Simulation summary

PET-MAD-S 1.6 (machine-learned potential) predicts that Hg4 Se1 Te3 (space group #121) has a GH of 11.84 GPa, an aggregate Young's modulus Y (VRH) of 32.34 GPa, a C11 of 47.78 GPa, a C12 of 35.95 GPa, a C13 of 36.31 GPa and a C33 of 47.61 GPa.

PET-OMat-S (machine-learned potential) gives Pb3 S2 Se1 (space group #164) a GH of 25.09 GPa, an aggregate Young's modulus Y (VRH) of 63.99 GPa, a C11 of 78.97 GPa, a C12 of 25.71 GPa, a C13 of 37.52 GPa and a C33 of 67.85 GPa.

PET-OMat-S (machine-learned potential) predicts that Mn1 Ni1 Pd2 (space group #25) has a GH of 51.80 GPa, an aggregate Young's modulus Y (VRH) of 138.6 GPa, a VRH Poisson's ratio of 0.338, a polycrystalline longitudinal elastic wave velocity vl of 4.668 km/s, a transverse elastic wave velocity in the polycrystal of 2.307 km/s and a θD from the mean sound velocity of 320.5 K.

SevenNet-l3i5 (machine-learned potential) predicts that Hf3 N4 Zr1 (space group #166) has a GH of 121.4 GPa, an aggregate Young's modulus Y (VRH) of 314.7 GPa, a C11 of 416.0 GPa, a C12 of 171.6 GPa, a C13 of 192.1 GPa and a C33 of 371.8 GPa.

MACE-MPA-0 (machine-learned potential) predicts that Al3 Mg2 O8 Sc1 (space group #166) has a GH of 88.12 GPa, an aggregate Young's modulus Y (VRH) of 225.9 GPa, a C11 of 302.7 GPa, a C12 of 115.1 GPa, a C13 of 88.95 GPa and a C33 of 362.6 GPa.

MACE-MPA-0 (machine-learned potential) gives L12 Fe3Pt a GH of 47.99 GPa, an aggregate Young's modulus Y (VRH) of 131.4 GPa, a C11 of 191.5 GPa, a C12 of 155.9 GPa, a C44 of 90.76 GPa and a VRH Poisson's ratio of 0.369.

MACE-MPA-0 (machine-learned potential) gives Co3 Mo1 Pd2 Si3 (space group #38) a GH of 80.00 GPa, an aggregate Young's modulus Y (VRH) of 212.6 GPa, a VRH Poisson's ratio of 0.329, a polycrystalline longitudinal elastic wave velocity vl of 6.079 km/s, a transverse elastic wave velocity in the polycrystal of 3.070 km/s and a θD from the mean sound velocity of 442.9 K.

EAM (force field) gives Au3 Ni1 (space group #221) (constrained to the Pt3Ni lattice) a GH of 57.05 GPa, an aggregate Young's modulus Y (VRH) of 159.8 GPa, a C11 of 306.9 GPa, a C12 of 248.4 GPa, a C44 of 89.01 GPa and a VRH Poisson's ratio of 0.401.

PBEsol predicts that Si5 Sn1 (space group #156) has a GH of 46.14 GPa, an aggregate Young's modulus Y (VRH) of 115.9 GPa, a C11 of 141.6 GPa, a C12 of 50.97 GPa, a C13 of 40.14 GPa and a C33 of 166.1 GPa.

r2SCAN+rVV10 gives O1 Sn1 (space group #129) (constrained to the PbO lattice) a GH of 19.97 GPa, an aggregate Young's modulus Y (VRH) of 44.46 GPa, a C11 of 64.90 GPa, a C12 of 53.61 GPa and a C13 of 0.72 GPa.

PET-OMat-S (machine-learned potential) predicts that CrVSb2 (space group P-3m1) has a GH of 34.94 GPa, an aggregate Young's modulus Y (VRH) of 88.92 GPa, a C11 of 88.52 GPa, a C12 of 53.99 GPa, a C13 of 51.56 GPa and a C33 of 94.85 GPa.

MACE-MPA-0 (machine-learned potential) predicts that PtCu2 (space group Fm-3m) (on the lattice of PtAl2) has a GH of 6.46 GPa, an aggregate Young's modulus Y (VRH) of 18.87 GPa, a C11 of 91.30 GPa, a C12 of 75.75 GPa and a C44 of 5.70 GPa.

PET-OMat-S (machine-learned potential) predicts that N3 Ru1 Ti1 Zr1 (space group #156) has a GH of 108.3 GPa, an aggregate Young's modulus Y (VRH) of 284.1 GPa, a C11 of 455.0 GPa, a C12 of 168.2 GPa, a C13 of 204.3 GPa and a C33 of 263.8 GPa.

PET-MAD-S 1.6 (machine-learned potential) predicts that PbSi4CGe4 (space group R3m) has a GH of 22.07 GPa, an aggregate Young's modulus Y (VRH) of 60.15 GPa, a C11 of 102.9 GPa, a C12 of 46.33 GPa, a C13 of 63.62 GPa and a C33 of 108.3 GPa.

SevenNet-0 (machine-learned potential) gives LaBiGa2O6 (space group P4/mmm) a GH of 80.91 GPa, an aggregate Young's modulus Y (VRH) of 210.2 GPa, a C11 of 271.4 GPa, a C12 of 127.0 GPa, a C13 of 123.5 GPa and a C33 of 275.9 GPa.

PET-OMat-S (machine-learned potential) gives C1 N3 Ti4 (space group #221) a GH of 174.3 GPa, an aggregate Young's modulus Y (VRH) of 428.7 GPa, a C11 of 528.3 GPa, a C12 of 132.7 GPa, a C44 of 160.2 GPa and a VRH Poisson's ratio of 0.230.

r2SCAN predicts that Al1 As6 Ga2 In3 (space group #21) has a GH of 36.08 GPa, an aggregate Young's modulus Y (VRH) of 91.30 GPa, a VRH Poisson's ratio of 0.265, an empirical Vickers hardness estimate of 5.448 GPa and a polycrystalline longitudinal elastic wave velocity vl of 4.655 km/s.

PBEsol gives half-Heusler ScNiBi (space group #216) a GH of 59.90 GPa, an aggregate Young's modulus Y (VRH) of 150.0 GPa, a C11 of 188.2 GPa, a C12 of 57.21 GPa and a C44 of 56.42 GPa.

SevenNet-0 (machine-learned potential) gives Mo1 Si4 W1 (space group #3) a GH of 40.66 GPa and an aggregate Young's modulus Y (VRH) of 114.4 GPa.

PBEsol predicts that Al3 As3 Ga1 Sb1 (space group #160) has a GH of 36.20 GPa, an aggregate Young's modulus Y (VRH) of 91.62 GPa, a C11 of 119.4 GPa, a C12 of 39.83 GPa and a C13 of 34.23 GPa.

PET-MAD-S 1.6 (machine-learned potential) predicts that Ge1 Pb1 Si4 (space group #44) has a GH of 39.39 GPa, an aggregate Young's modulus Y (VRH) of 99.23 GPa, a VRH Poisson's ratio of 0.260, a polycrystalline longitudinal elastic wave velocity vl of 5.142 km/s, a transverse elastic wave velocity in the polycrystal of 2.930 km/s and a θD from the mean sound velocity of 337.8 K.

SevenNet-l3i5 (machine-learned potential) predicts that Hg1 In1 O1 (space group #123) (remark: doubtful: it relaxed to a cell whose proportions differ from the given one's by over 8%) has a GH of 17.23 GPa, an aggregate Young's modulus Y (VRH) of 48.40 GPa, a C11 of 100.3 GPa, a C12 of 73.19 GPa, a C13 of 67.32 GPa and a C33 of 154.9 GPa.

MACE-MPA-0+D3(BJ) (machine-learned potential) gives Ga1 In1 Se6 Y2 (space group #187) a GH of 11.75 GPa, an aggregate Young's modulus Y (VRH) of 33.11 GPa, a C11 of 74.14 GPa, a C12 of 64.97 GPa, a C13 of 47.83 GPa and a C33 of 78.56 GPa.

PET-MAD-S 1.6 (machine-learned potential) predicts that Ga1 Sb1 Y4 (space group #166) has a GH of 15.89 GPa, an aggregate Young's modulus Y (VRH) of 43.42 GPa, a C11 of 76.09 GPa, a C12 of 45.68 GPa, a C13 of 41.30 GPa and a C33 of 77.82 GPa.